| compound | space group | system | functional | remark | result |
|---|---|---|---|---|---|
| aqueous cleavage of the Si-O bond of SiF-O at a corner of the cube Si8O12, whose other corners bear H (a cluster model of SiO2) by H3PO4 | - | 3 further explicit waters, etchant at 1 mol/L, associative path | ωB97M-V/SMD//B3LYP-D4 | this method missed its lab check | E_el(adduct intermediate) − E_el(separated reactants) -17.1 kJ/mol; electronic energy at the second saddle point (breaking Si···O bond, 2 transfers of H) with the separated reactants taken as zero 14.9 kJ/mol |
| gaseous fluoromethane (CH3F) | - | F atom (bonded to C), isolated molecule | CCSD(T) with a fixed core hole on r2SCAN+rVV10 geometries | - | F 1s BE shift (reference: F attached to H in HF vapor) -1.45 eV |
| amorphous oxide of Ga and Zn in the atomic ratio 2:1 | - | O atom (bonded to 3 Ga and 1 Zn; 2.62 Å from the defect) (the lower in coupling of 2 such) at an O vacancy holding two H (charge 0; as two H on metals; the missing O was bonded to 2 Ga and 1 Zn; nearest metals Ga at 1.7 Å, Ga at 1.9 Å, Zn at 2.0 Å, Zn at 3.0 Å and Ga at 3.1 Å) | HSE06 on r2SCAN geometries | such values missed their lab check; a learned potential made the glass | ¹⁷O quadrupolar coupling constant C_Q -3.36 MHz |
| polar Pca2_1 Hf0.5Zr0.5O2(001) slab between the N faces of two TiN(111) electrodes shorted together | - | 8 cation planes thick, ordered alloy, rock-salt TiN strained to fit the film, abrupt single-domain model, polarization counted from cubic fluorite, with 1/2 O removed for each outermost cation at its top interface, polarized toward the top interface | r2SCAN+rVV10 | not checked against measurements; an electrode reconstructed | mid-film out-of-plane polarization as a fraction of the bulk value 109 % |
| unmodified cobalt (0001) | - | ordered monolayer of the alkyne C20H38 (R-C≡CH → RCC* + ½ H2, R = octadecyl), 3.81 molecules per nm², 1 per cell | optB88-vdW on rev-vdW-DF2 geometries | not checked against measurements | SAM formation energy per molecule vs the unfunctionalized surface and gas-phase precursor (negative if exothermic) -3.90 eV |
| molybdenum | Im-3m, no. 229 | Bi impurity on the (110) surface, unreconstructed, with the step along [1-11], on the vicinal (5 4 -1) surface with terraces 11.5 Å wide, one Bi per 8.1 Å of step | r2SCAN+rVV10 on rescaled PBEsol geometries | this method missed its lab check | terrace-to-step segregation energy (lowest-energy site on each, positive for enrichment at steps) 0.59 eV; change in step energy per unit length on moving Bi from the terrace to the step -72 meV/Å; log10 of the step-to-terrace site occupancy ratio (most stable site of each, dilute Boltzmann estimate at 25 °C) 10.0; log10 of the step-to-terrace site occupancy ratio (most stable site of each, dilute Boltzmann estimate at 200 °C) 6.3; log10 of the step-to-terrace site occupancy ratio (most stable site of each, dilute Boltzmann estimate at 400 °C) 4.4 |
| monoclinic hafnia | P21/c, no. 14 | substitutional nitrogen on the oxygen site paired with substitutional niobium on the hafnium site (NO–NbHf), charge +1, spin 1/2, on the O site with 3 Hf at a mean 2.08 Å, about C1 symmetry | DD-PBE0 on HSE06 geometries | this charge is never the stable one | N↑ − N↓ summed over all Hf atoms 0.00 electrons; N↑ − N↓ summed over all N atoms 0.83 electrons; N↑ − N↓ summed over all Nb atoms -0.02 electrons; N↑ − N↓ summed over all O atoms 0.20 electrons |
| amorphous Al2O3 with 7.2 OH groups/nm² | - | C atom (in C2H5Zn; bonded to 2 H, C and Zn) of the adsorbed product of the step O-H* + ZnEt2 → O-ZnEt* + C2H6, coverage 0.90 per nm² | HSE06 ΔSCF on r2SCAN+rVV10 geometries | its lab check passed, but had no case like this; one small patch, and a learned potential made the glass; the surface is metastable, as it has a lower form; the product may have lower forms | C 1s binding energy (referenced to the vacuum level of the adsorbate-free surface, calibrated to one measured line) 289.41 eV |